With r2SCAN-L, we obtain for Nb4C3 (C2/m) a heat of formation of -0.60 eV per atom.

Calculations on YGa2AlN4 (I-4) with PBEsol yield a heat of formation of -0.93 eV per atom.

With HSE06, we obtain for Ru3SiZr2 (R-3m) (remark: doubtful: it includes the strain energy of another functional's geometry) a heat of formation of -0.70 eV per atom.

Calculations on Cu5Pd (P-62m) with HSE06 yield a heat of formation of -0.09 eV per atom.